First-principles data

With scalar-relativistic Hartree-Fock, we obtain for an isolated neutral Cs–Ta atom pair (lowest state found, impact parameter b = 0, vs. Ecm) (remark: not checked against measurements; lacks spin-orbit coupling, which matters here) a distance of closest approach (at 1 eV) of 2.672 Å, a distance of closest approach (at 3 eV) of 2.288 Å, a distance of closest approach (at 10 eV) of 1.944 Å, a distance of closest approach (at 30 eV) of 1.634 Å and a distance of closest approach (at 100 eV) of 1.304 Å.
Calculations on an isolated Co adatom at the A-type step (square microfacet) of Cu(111) with DFT (PBEsol) (remark: the same calculation in r2SCAN+rVV10 missed its lab check on metal adatoms) yield an adsorption energy at the step's foot, from the free atom (negative if bound) of -4.219 eV.
With transition-state theory on rev-vdW-DF2//r²SCAN+rVV10, we obtain for the reaction [C4H7O]* + Mo(cht)(CO)3 → [C4H7O]Mo(cht)(CO)2* + CO (Mo(cht)(CO)3 = tricarbonyl(cycloheptatriene)molybdenum) at a full inhibitor layer of butanal (bound by butanal → C4H7O* + ½ H2; 5.6 per nm²), less one molecule per cell, on TiN (100), bare (in-plane cell area 1.78 nm², pressure of the gas 10 Pa) (remark: not checked against measurements; a spectator ligand has slipped on or left its metal; from a constrained structure, not a true saddle; its electronic state is in doubt; with estimated vibrations) a Arrhenius activation energy of the reaction from the adsorbed state (250 °C) of 2.05 eV and a log10 of the rate constant of the reaction from the adsorbed state in s⁻¹ (250 °C) of -8.9.
Calculations on substitutional Ta on the Mo site with an adjacent H adatom in freestanding single-layer 2H-MoTe2 with HSE06 hybrid DFT (remark: the same atoms are lower as another defect; may be a broken-symmetry spin state; such sites, shapes and spins missed their lab check) yield a net spin moment (charge -1) of 1 μB.
Calculations on Mo(CO)6 adsorbed on a full inhibitor layer of hexanethiol (bound by HexSH → C6H13* + S* + ½ H2; 2.6 per nm²) on bare molybdenum(110) (in-plane cell area 1.54 nm², pressure of the gas 10 Pa) with transition-state theory on rev-vdW-DF2//r²SCAN+rVV10 (remark: not checked against measurements; with estimated vibrations) yield a log10 of the equilibrium fractional coverage by the intact molecule, ignoring reactions (250 °C) of -8.6.
With r²SCAN-D4//ωB97X-D3(BJ), we obtain for the dipolar dissociation (DD) channel e⁻ + NiI2 → I⁻ + [NiI]⁺ + e⁻ (gas phase) (remark: not checked against measurements; a ground state's spin is unsure) a thermochemical threshold energy at 0 K of 8.12 eV.
Calculations on the reaction Ru(CH2CHCHCH2)(CO)3(g) + H2(g) → Ru(s) + 2 C2H4(g) + 3 CO(g) with RPBE//rev-vdW-DF2 (remark: this method missed its lab check, putting depositions too far uphill) yield an electronic reaction energy of 2.22 eV, a reaction free energy with each gas at 1 bar (200 °C) of -0.11 eV, a reaction free energy with each gas at 1 bar (300 °C) of -0.58 eV and a reaction free energy with each gas at 1 bar (400 °C) of -1.04 eV.
Calculations on zinc blende Al0.67Sc0.33N with Hf on 18.8% of the cation sites and compensating vacancies on 6.25% of the cation sites (stress-free, one quasi-random Al20Sc16Hf9N48 cell) with r²SCAN+rVV10 yield an effective coordination number of N of 3.6 and a mean bond length of N of 1.992 Å.
With r2SCAN meta-GGA, we obtain for slip by 1/2[1-11] on the (110) plane in V [Im-3m, #229] (in-plane biaxial strain of +2% (positive = tensile)) (remark: not checked against measurements) a unstable stacking fault energy (relaxed only along the normal) of 779 mJ/m², a fraction of the slip at the energy's maximum (relaxed only along the normal) of 0.5 and a greatest restoring stress (relaxed only along the normal) of 9.36 GPa.
Calculations on the reaction O-H* + RuCp2 → O-Ru(C5H5)* + CpH (RuCp2 = bis(cyclopentadienyl)ruthenium) at a full inhibitor layer of (dimethylamino)trimethylsilane (bound by SiMe3(NMe2) + H* → SiC3H9* + C2H7N; 2.8 per nm²) on a-SiO2 with an OH site density of 4.1 sites/nm² (in-plane cell area 1.45 nm², pressure of the gas 10 Pa) with transition-state theory on rev-vdW-DF2//r²SCAN+rVV10 (remark: not checked against measurements; one patch of a glass that a learned potential made; the slab has a lower form; with estimated vibrations) yield a log10 of the net rate per site in s⁻¹, ignoring competing reactions (150 °C) of -42.7, a log10 of the net rate per site in s⁻¹, ignoring competing reactions (250 °C) of -34.7 and a log10 of the net rate per site in s⁻¹, ignoring competing reactions (350 °C) of -29.2.
Calculations on SiHI* dissociation into SiH* and I* on the Si-terminated C49-TiSi2(021) surface (a < c < b) with rev-vdW-DF2 (remark: not checked against measurements) yield a reaction energy (each species adsorbed separately) of -0.79 eV.
Calculations on the third transition state in the aqueous cleavage of the Si-Si bond of Si(OH)3-SiH3 (a cluster model of silicon) by F⁻ (no further explicit waters, etchant at 1 mol/L, associative path; at this point: H transfer) with ωB97M-V/SMD//B3LYP-D4 yield an intrinsic atomic orbital charge on the central Si of 1.98 e and an intrinsic atomic orbital charge on the leaving Si of -0.08 e.
Calculations on an O atom (bonded to 3 In and 1 Ga; 3.07 Å from the defect) at interstitial H (charge +1; as a hydroxyl; nearest metals In at 2.4 Å, Ga at 2.6 Å, In at 2.7 Å, In at 2.9 Å and Ga at 3.2 Å) in amorphous In-Ga oxide (In:Ga = 3:1) with LAK on r²SCAN geometries (remark: such values missed their lab check; a learned potential made the glass) yield a quadrupole coupling C_Q of ¹⁷O of 0.98 MHz.
With rev-vdW-DF2, we obtain for the reaction Ir(CH2CHCHCH2)(Cp)* + O* → Ir(cyclo[CCHCHCHCH])(CH2CHCHCH2)* + OH* on Ir(211) (remark: the barrier may be far too high, as the path may not begin at the reactant's lowest pose) a C-H distance in the transition state (breaking bond) of 1.35 Å, a H-O distance in the transition state (forming bond) of 1.25 Å, a magnitude of the transition state's imaginary frequency (rigid slab) of 1393 cm-1, a net Bader charge on the adsorbate in the transition state of -0.56 e and a zero-point correction to the forward barrier of -0.08 eV.
Calculations on an isolated pair of neutral Rb and Ir atoms (lowest electronic state found, head-on collision, by centre-of-mass energy) with scalar-relativistic PBE0 (remark: not checked against measurements; lacks spin-orbit coupling, which matters here) yield a distance of closest approach (at 1 eV) of 1.987 Å, a distance of closest approach (at 3 eV) of 1.840 Å, a distance of closest approach (at 10 eV) of 1.641 Å, a distance of closest approach (at 30 eV) of 1.430 Å and a distance of closest approach (at 100 eV) of 1.175 Å.
Calculations on a (110) twin grain boundary in MnP-type NiSi decorated with interstitial C atoms (solute coverage of 1.47 nm⁻²) with r2SCAN meta-GGA (remark: not checked against measurements) yield a segregation energy from the same sort of site in bulk NiSi (negative if bound) (most stable site) of -0.75 eV.
Calculations on an In atom (bonded to 6 O at 2.08 to 2.54 Å) in low-density non-crystalline InGaZnO4 (mass density 5.24 g/cm³) (undefected host, quenched structure no. 5) with r2SCAN meta-GGA (remark: such values missed their lab check, which had only other elements; a learned potential made the glass) yield a quadrupole coupling C_Q of ¹¹⁵In of 159 MHz and a field-gradient asymmetry η of 0.72.
With ωB97M-V//ωB97X-D3(BJ), we obtain for electron-impact ion-pair formation of Re⁺ and S⁻ from gas-phase ReS (remark: not checked against measurements; a ground state's spin is unsure) a thermochemical threshold energy at 0 K of 9.30 eV.
Calculations on a surface N atom (bonded to 3 H and Si; donating an H bond to N, donating an H bond to O; level with the adsorbate-free surface's top heavy atom) beside reacted hexafluoroacetylacetone (enol) (split into C5HF6O2 (with no bond to the surface) and H (on N)) on β-Si3N4(0001) (6.0 NH2/nm², 6.0 NH/nm²) (adsorbate coverage of 0.67 per nm²) with r²SCAN+rVV10 (remark: other products may be lower) yield a shortest bond length N-H of 1.02 Å, a longest bond length N-H of 1.05 Å, a bond length N-Si of 1.82 Å, a hydrogen-bond length from H to its acceptor (donated to N) of 1.92 Å and a hydrogen-bond length from H to its acceptor (donated to O) of 1.66 Å.
With r²SCAN+rVV10, we obtain for the reaction Si-N + NH3 → Si-NH2 + H-N of one molecule with one Si-N bond in Si4O5N2 glass (at one 1.84 Å bond picked for a low transition state and for a low product, with the attacked Si bonded to 3 O and 1 N, and the leaving N to 3 Si at angles of 110° and 142° to the bond, before the molecule comes) (remark: a learned potential made the glass) a Bader charge of the attacked Si of 3.19 e and a Bader charge of the leaving N of -2.26 e.
Calculations on substitutional Ge on the In site at the (10-10) IDB* in InN [P63mc, #186] (q = +1) with r2SCAN meta-GGA yield a Bader charge of Ge (on the site nearest the fault plane) of 2.02 e, a distance from Ge to its nearest atom (on the site nearest the fault plane) of 1.908 Å, a Bader charge of Ge (far from the fault) of 2.02 e and a distance from Ge to its nearest atom (far from the fault) of 1.908 Å.
Calculations on hydrogen interstitial close to the amorphous HfO2/amorphous Al2O3 interface (distance to interface 2 = 1.4 Å, in a-Al2O3, CN(O) = 1 at q = +1, CN(Hf) = 2 at q = -1, EF - E_VBM(a-HfO2) = 0, μ referenced to H2 molecules) with r2SCAN meta-GGA (remark: one site in one model; the H stays a proton, with its electrons on the stack's own atoms; not checked against measurements) yield a formation energy (charge 0) of 1.89 eV.
With r²SCAN+rVV10, we obtain for wurtzite AlN co-doped with Zn (8.33% of cation sites) and Si (8.33% of cation sites) ((0001) thin film under +3% biaxial strain, one quasirandom Al40Zn4Si4N48 supercell) (remark: this method missed its lab check) an optical permittivity perpendicular to c of 4.43 and an optical permittivity along c of 4.57.
With RPBE, we obtain for an ordered alloy with Se on 1 of 16 Si sites in Si [Fd-3m] (neutral Si15Se cell of symmetry F-43m, in tension along [111], other stresses relaxed) a true tensile stress (at 1% tensile strain) of 1.09 GPa, a true tensile stress (at 2.5% tensile strain) of 2.77 GPa, a true tensile stress (at 5% tensile strain) of 5.66 GPa, a true tensile stress (at 7.5% tensile strain) of 8.38 GPa, a true tensile stress (at 10% tensile strain) of 10.6 GPa and a true tensile stress (at 12.5% tensile strain) of 12.2 GPa.
Calculations on LaIrIn5 [P4/mmm] (r2SCAN structure) with r²SCAN with spin–orbit coupling + Boltzmann transport with a constant relaxation time (remark: the same calculation in r2SCAN missed its lab check on Hall coefficients for a constant mean free path) yield an ordinary weak-field Hall coefficient at 295 K (negative if electron-like) (field along a) of 0.604 ×10⁻¹⁰ m³/C, an ordinary weak-field Hall coefficient at 295 K (negative if electron-like) (field along c) of -4.77 ×10⁻¹⁰ m³/C and an ordinary weak-field Hall coefficient at 295 K (negative if electron-like) (averaged over directions) of -1.19 ×10⁻¹⁰ m³/C.
With LDA on PBEsol geometries, we obtain for Ru lattice sites left vacant at random in Ru2Si [Pnma, #62] (Ru-site fraction 9%, overall site fraction 6.2/100) a density of states at the Fermi level of 0.82 states/(eV atom).
Calculations on a Zn atom (neighbours O at 1.87, 1.88 and 1.91 Å; nearest metal Zn at 2.89 Å; 2.07 Å from the defect) at an O vacancy (charge +1; the missing O was bonded to 1 Ga and 2 Zn; nearest metals Ga at 1.9 Å, Zn at 2.1 Å, Zn at 2.5 Å, Zn at 3.2 Å and Ga at 3.3 Å) in a-InGaZnO (In:Ga:Zn = 1:1:2) with LAK on r²SCAN geometries (remark: a learned potential made the glass; this form is never the stable one in HSE06) yield a net s spin on the atom (in its PAW sphere) of 0.004 electrons, a net p spin on the atom (in its PAW sphere) of 0.013 electrons and a net d spin on the atom (in its PAW sphere) of 0.013 electrons.
Calculations on a Ga atom (with a share of the trapped electrons; neighbours O at 1.88, 1.90 and 1.91 Å; nearest metal Ga at 2.49 Å; 3.48 Å from the defect) at interstitial H (charge -1; as a hydroxyl; nearest metals Ga at 2.6 Å, Ga at 2.6 Å, Ga at 2.8 Å, Ga at 2.8 Å and Ga at 2.9 Å) in Ga2O3 in the amorphous phase with HSE06 on r²SCAN geometries (remark: such values missed their lab check; a learned potential made the glass; metals trap two of the electrons, and in HSE06 such forms are almost never as stable as charge +1) yield a quadrupole coupling C_Q of ⁷¹Ga of -26.3 MHz and a field-gradient asymmetry η of 0.51.
Calculations on the gas-phase oxygen atom transfer (OAT) reaction of MoO2Br2 with CO forming MoOBr2 and CO2 with r²SCAN-D4//ωB97X-D3(BJ) (remark: the same calculation in ωB97M-V missed its lab check on activation energies) yield an activation enthalpy at 298 K (from separated reactants, singlet path) of 90.8 kJ/mol.
Calculations on an isolated 0.66 nm thick (112) slab of NbP [I41md, #109] (6 atomic layers thick, inequivalent surfaces, Nb termination on top) with RPBE on rescaled r²SCAN geometries (remark: not checked against measurements) yield an excess energy over the bulk crystal (0 K) of 0.585 eV/atom and an excess energy per nominal surface area (0 K) of 1.90 J/m².
With ωB97M-V//PBE0-D3(BJ), we obtain for the gas-phase reaction SiH2(NEt2)2 → SiH2(NEt2) + NEt2 (remark: not checked against measurements) a bond dissociation enthalpy at 298 K of 388.8 kJ/mol, a Gibbs energy of reaction at 298 K and 1 bar of 328 kJ/mol, a Gibbs energy of reaction at 500 K and 1 bar of 284 kJ/mol and a Gibbs energy of reaction at 700 K and 1 bar of 240 kJ/mol.
With r²SCAN on HSE06 geometries, we obtain for a Si-site vacancy (VSi) in zinc-blende Si0.5Ge0.5 [F-43m, #216] (an ordered alloy, charge -1, spin 3/2, about Td symmetry, nucleus: Ge with 3 Si at 2.42 Å, with the most spin, mean of 4 alike) a net spin on the atom (in its Voronoi cell) of 0.341 electrons.